Crystal	Symmetry	Functional	θ_D from the mean sound velocity [K]	experiment
Ti3C2N	Immm	PBEsol	987.6	-
TaNi2Au	Fmmm	HSE06	308.3	-
Zr2MoAu	P4/mmm	PBEsol	246.9	-
InAl2NP2	Imm2	SevenNet-0 (machine-learned potential)	373.7	-
nickel platinum silicide Ni3PtSi4	Pm	PET-OMat-S (machine-learned potential)	417.1	-
Cu4Mg2SiGeSe8	Amm2	PET-OMAD-S+D3(BJ) (machine-learned potential)	244.9	-
TaTiWMo5	P42/mmc	MACE-MPA-0 (machine-learned potential)	388.7	-
intermetallic TiCoAl	Cmcm	PBEsol	537.6	-
Ag2SeS3	Cc	PET-MAD-S 1.6 (machine-learned potential)	183.9	-
scandium gallium oxide Sc3GaO	Cmcm	r2SCAN	535.6	-
intermetallic TiNb2Ru6Al3	Immm	PBEsol	492.5	-
Y3CTe	Cmcm	PBEsol	348.8	-
Ga5Sb3Se3	Pmm2	PET-OMat-S (machine-learned potential)	212.0	-
intermetallic Pd5Zn	C2/m	PBEsol	306.1	-
intermetallic RuRh3	I4/mmm	PBEsol	539.2	Rh0.75Ru0.25 (alloy, Fm-3m): Debye temperature 396.9 K (calorimetric, from 1.4 to 4.2 K data, low-temperature specific heat)
BaCa3Rh8In4	R-3m	SevenNet-l3i5 (machine-learned potential)	188.7	-